Calculations on tetragonal Al$_3$CoCuPt (P4mm, tetragonal) with GGA-PBEsol yield a net moment of 0.08 μB per atom. Calculations on NbRuRhCu (P4mm) with PET-OMat-S (machine-learned potential) (remark: without LO-TO splitting) yield a top optical phonon of 220 cm⁻¹. Calculations on antifluorite lithium telluride with GGA-PBEsol yield a computed smallest direct gap of 3.130 eV. With GW (G₀W₀@PBE), we obtain for wurtzite aluminum nitride (ε_[1$\bar{1}$00] = +1.2%, uniaxial) a computed smallest direct gap of 5.675 eV. Experimentally, unstrained AlN (wurtzite, P63mc) has a band gap of 5.9 eV (300 K).